Relaxed structures from a DFT study of RuH2(PF3)4 adsorbed on Al-terminated RuAl(100) precovered with 1.9 CH3CH(CH2)CH3 per nm²

They can include metastable forms and reference structures, such as a clean host or a free molecule. Learned potentials proposed many of the starting structures, and made any amorphous part.

A slab (Al72C12F12H29P4Ru55), relaxed in rev-vdW-DF2 with the first 72 atoms held:
184
Lattice="12.6974 0 0 0 12.6974 0 0 0 32.5" pbc="T T F"
Al 0 0 6
Al 4.233 0 6
Al 8.465 0 6
Al 2.116 2.116 6
Al 6.349 2.116 6
Al 10.581 2.116 6
Al 0 4.233 6
Al 4.233 4.233 6
Al 8.465 4.233 6
Al 2.116 6.349 6
Al 6.349 6.349 6
Al 10.581 6.349 6
Al 0 8.465 6
Al 4.233 8.465 6
Al 8.465 8.465 6
Al 2.116 10.581 6
Al 6.349 10.581 6
Al 10.581 10.581 6
Ru 2.116 0 7.496
Ru 6.349 0 7.496
Ru 10.581 0 7.496
Ru 0 2.116 7.496
Ru 4.233 2.116 7.496
Ru 8.465 2.116 7.496
Ru 2.116 4.233 7.496
Ru 6.349 4.233 7.496
Ru 10.581 4.233 7.496
Ru 0 6.349 7.496
Ru 4.233 6.349 7.496
Ru 8.465 6.349 7.496
Ru 2.116 8.465 7.496
Ru 6.349 8.465 7.496
Ru 10.581 8.465 7.496
Ru 0 10.581 7.496
Ru 4.233 10.581 7.496
Ru 8.465 10.581 7.496
Al 0 0 8.993
Al 4.233 0 8.993
Al 8.465 0 8.993
Al 2.116 2.116 8.993
Al 6.349 2.116 8.993
Al 10.581 2.116 8.993
Al 0 4.233 8.993
Al 4.233 4.233 8.993
Al 8.465 4.233 8.993
Al 2.116 6.349 8.993
Al 6.349 6.349 8.993
Al 10.581 6.349 8.993
Al 0 8.465 8.993
Al 4.233 8.465 8.993
Al 8.465 8.465 8.993
Al 2.116 10.581 8.993
Al 6.349 10.581 8.993
Al 10.581 10.581 8.993
Ru 2.116 0 10.489
Ru 6.349 0 10.489
Ru 10.581 0 10.489
Ru 0 2.116 10.489
Ru 4.233 2.116 10.489
Ru 8.465 2.116 10.489
Ru 2.116 4.233 10.489
Ru 6.349 4.233 10.489
Ru 10.581 4.233 10.489
Ru 0 6.349 10.489
Ru 4.233 6.349 10.489
Ru 8.465 6.349 10.489
Ru 2.116 8.465 10.489
Ru 6.349 8.465 10.489
Ru 10.581 8.465 10.489
Ru 0 10.581 10.489
Ru 4.233 10.581 10.489
Ru 8.465 10.581 10.489
Al 0.004 0 11.955
Al 8.46 0.006 11.964
Al 2.119 2.116 11.953
Al 6.348 2.117 11.956
Al 10.578 2.114 11.959
Al 4.238 4.233 11.967
Al 8.47 4.232 11.97
Al 12.689 4.232 11.955
Al 6.347 6.349 11.954
Al 2.12 6.35 11.955
Al 10.579 6.35 11.956
Al 0.006 8.466 11.957
Al 4.23 8.474 11.98
Al 8.463 8.459 11.963
Al 2.119 10.579 11.959
Al 6.347 10.583 11.957
Al 10.58 10.581 11.959
Al 4.231 12.688 11.98
Ru 2.143 0.001 13.526
Ru 6.318 0.004 13.522
Ru 4.232 2.088 13.53
Ru 8.464 2.144 13.526
Ru 12.693 2.118 13.517
Ru 2.113 4.234 13.523
Ru 6.381 4.233 13.518
Ru 10.555 4.228 13.537
Ru 0.004 6.347 13.512
Ru 8.465 6.321 13.526
Ru 4.23 6.378 13.531
Ru 2.147 8.459 13.535
Ru 6.321 8.463 13.514
Ru 10.584 8.473 13.541
Ru 4.231 10.581 13.541
Ru 8.475 10.582 13.527
Ru 12.688 10.581 13.519
Ru 10.58 12.692 13.538
Al 0.025 0.004 14.749
Al 4.258 4.232 14.735
Al 8.437 8.442 14.749
Al 6.344 10.581 14.746
Al 8.437 0.027 14.753
Al 2.116 2.112 14.76
Al 6.346 2.119 14.768
Al 10.575 2.112 14.788
Al 12.677 4.233 14.764
Al 2.122 6.347 14.788
Al 6.348 6.35 14.757
Al 10.58 6.344 14.757
Al 0.031 8.464 14.754
Al 2.118 10.58 14.754
Al 10.582 10.584 14.839
Al 8.471 4.232 15.068
Al 4.243 8.486 15.079
Al 4.224 12.676 15.082
H 10.001 2.502 16.892
H 2.851 2.268 17.117
C 8.489 4.068 17.098
H 5.254 5.99 17.148
C 4.146 8.54 17.107
C 4.332 12.62 17.111
H 2.869 6.785 17.229
H 10.63 10.627 17.193
H 5.331 1.843 17.303
H 3.475 9.393 17.328
H 5.135 11.887 17.325
H 7.493 3.67 17.373
H 11.165 4.664 17.435
H 8.537 5.079 17.546
H 5.131 8.836 17.52
H 3.411 12.155 17.516
F 0.002 0.082 17.673
C 9.586 3.182 17.701
F 12.534 7.974 17.721
F 7.764 11.422 17.776
C 4.614 1.215 17.89
C 3.646 7.298 17.858
F 10.256 7.322 17.989
F 7.817 9.051 17.999
F 1.21 10.757 18.026
C 3.343 2.041 18.084
C 4.771 6.291 18.095
C 10.778 3.986 18.215
H 8.268 1.578 18.363
H 11.604 3.329 18.536
H 3.543 3.006 18.577
H 4.408 5.372 18.584
P 11.287 8.33 18.63
P 12.661 11.515 18.619
H 2.614 1.485 18.697
H 5.552 6.734 18.736
P 8.472 10.327 18.653
C 9.057 2.228 18.773
Ru 10.691 10.496 18.888
H 10.247 12.082 18.881
H 2.14 8.354 19.033
H 6.211 0.403 19.14
H 10.477 4.606 19.076
H 9.857 1.587 19.18
C 2.968 7.646 19.188
C 5.266 0.954 19.254
H 8.618 2.799 19.607
H 2.567 6.75 19.692
H 5.481 1.892 19.792
H 4.597 0.343 19.883
F 11.692 7.454 19.88
H 3.692 8.125 19.868
F 7.549 10.435 19.922
F 0.665 12.174 19.865
P 10.715 10.501 21.148
F 9.771 9.509 21.929
F 12.059 10.174 21.903
F 10.339 11.822 21.915
